Task: estimate the r2SCAN meta-GGA result for orthorhombic CrZn2MgN4 [Pmn21, No. 31].
Answer: Mg RMS displacement per axis at 298 K 0.081 Å, Zn RMS displacement per axis at 298 K 0.078 Å, Cr RMS displacement per axis at 298 K 0.057 Å and N RMS displacement per axis at 298 K 0.074 Å

Task: estimate the r²SCAN + spin-orbit coupling result for conduction-band electrons in orthorhombic MgCaSrAsP [Cmc21, No. 36].
Answer: (PF/τ)_max (300 K) 3.9 ×10¹⁰ W/(m K² s), (PF/τ)_max (600 K) 12 ×10¹⁰ W/(m K² s) and (PF/τ)_max (900 K) 24 ×10¹⁰ W/(m K² s)

Task: estimate the HSE06 + spin-orbit coupling result for holes in ScAs3S6 [P21/m].
Answer: thermopower S with 1e+18 carriers/cm³ at room temperature 569 μV/K, thermopower S with 1e+19 carriers/cm³ at room temperature 372 μV/K, thermopower S with 1e+20 carriers/cm³ at room temperature 178 μV/K and thermopower S with 1e+21 carriers/cm³ at room temperature 15 μV/K

Q: What does r2SCAN meta-GGA give for soluble anhydrite (anhydrous calcium sulfate) [P6422, No. 181] (at a temperature of 600 K)?
A: The phonon frequency below which 50% of the heat is carried for a grain size of 100 nm is 63 cm^-1 and the phonon frequency below which 90% of the heat is carried for a grain size of 100 nm is 213 cm^-1.

Q: What does r2SCAN meta-GGA give for orthorhombic trilithium niobate [Pmn21, No. 31]?
A: The rms displacement u_rms of Li along [100] at T = 298 K is 0.107 Å, the rms displacement of Li along the b axis at 298 K is 0.111 Å, the Li c-axis RMS displacement at 298 K is 0.116 Å, the rms displacement u_rms of Nb along [100] at T = 298 K is 0.074 Å, the rms displacement of Nb along the b axis at 298 K is 0.078 Å and the Nb c-axis RMS displacement at 298 K is 0.092 Å.

Task: estimate the r²SCAN+U result for triclinic MgFeVP4O14 [P1, No. 1] (at a temperature of 300 K).
Answer: a-axis κph within one 100 nm crystallite 2.7 W/m·K, κL ∥ b (within one 100 nm grain) 2.2 W/m·K and lattice contribution to the thermal conductivity along c within one grain of size 100 nm 2.0 W/m·K

Q: What does r2SCAN meta-GGA give for tetragonal ZnMgSi2As4 [I-4, No. 82] (at a temperature of 600 K)?
A: The percentage ratio of third-order to harmonic forces under classical thermal sampling is 23, the four-phonon scattering as a percentage of all scattering of heat-carrying phonons is 18 and the percentage of lattice thermal conductivity from wave-like tunnelling is 2.

Q: What does r2SCAN meta-GGA give for rhombohedral Ta4PbO11 [R32, No. 155]?
A: The Pb RMS displacement per axis at 298 K is 0.104 Å, the Ta RMS displacement per axis at 298 K is 0.067 Å and the O RMS displacement per axis at 298 K is 0.084 Å.